Computed values

- hexagonal B8CaHf3 (P6/mmm, No. 191): LDA rigidity modulus 214 GPa, Young's modulus E 488 GPa
- ScTe (R-3m): r²SCAN+rVV10 rigidity modulus 36 GPa, Young's modulus E 93 GPa
- monoclinic N5Sc4Ta (C2/m, No. 12): r2SCAN rigidity modulus 183 GPa, Young's modulus E 439 GPa
- orthorhombic AlNaSn5 (Cmc21, No. 36): r²SCAN+rVV10 rigidity modulus 18 GPa, Young's modulus E 48 GPa
- monoclinic Ac2Ge2O7 (P21/c, No. 14): r2SCAN rigidity modulus 33 GPa, Young's modulus E 88 GPa
- trigonal O11Ta6V3 (P-3m1, No. 164): r²SCAN+U rigidity modulus 131 GPa, Young's modulus E 327 GPa
- hexagonal AlInS3 (P61, No. 169): r2SCAN rigidity modulus 19 GPa, Young's modulus E 47 GPa
- cubic RhScSe (F-43m, No. 216): r2SCAN rigidity modulus 39 GPa, Young's modulus E 106 GPa
- monoclinic GaO2Tl (C2, No. 5): r²SCAN+rVV10 rigidity modulus 21 GPa, Young's modulus E 57 GPa
- tetragonal CuNSc2 (P4/nmm, No. 129): r2SCAN rigidity modulus 79 GPa, Young's modulus E 198 GPa
- tetragonal PbPdTi (I-4c2, No. 120): r2SCAN rigidity modulus 24 GPa, Young's modulus E 66 GPa
- monoclinic C5Ti6 (C2/m, No. 12): r2SCAN rigidity modulus 173 GPa, Young's modulus E 408 GPa
- orthorhombic B4IrW (Pmma, No. 51): r2SCAN rigidity modulus 219 GPa, Young's modulus E 535 GPa
- cubic Mn2O7Y2 (Fd-3m, No. 227): r²SCAN+U rigidity modulus 121 GPa, Young's modulus E 303 GPa
- CoCu5AgBe3 (P4mm): r2SCAN rigidity modulus 71 GPa, Young's modulus E 186 GPa
- CoGaAl2 (Cmcm): r2SCAN rigidity modulus 72 GPa, Young's modulus E 179 GPa